formula & symmetry & system & method & remark & result \\
\hline
Pt5PdSe12 & C2/m & neutral Pt interstitial, 36-atom cell, from the pure elements & r²SCAN+D3(BJ) & - & defect formation enthalpy ΔH$_f$ 1.61 eV \\
Ti$_3$VS$_8$ & Immm & - & DFT (r2SCAN) & doubtful: the cell and its end members may not have kept one structure & mixing enthalpy with respect to P42/mnm TiS$_2$ and P42/mnm VS$_2$ 3.084 meV/atom \\
(100)-oriented BaAu$_2$SnSb surface & I-4m2 & 4.7 Å thick & DFT (r2SCAN) & - & work function φ 3.51 eV \\
Y2ZrRh3 & P-3m1 & Sr substituting for Y, 1 in 12 & OFR2 & doubtful: it includes the strain energy of another functional's geometry & ΔE$_{sub}$ 1.60 eV \\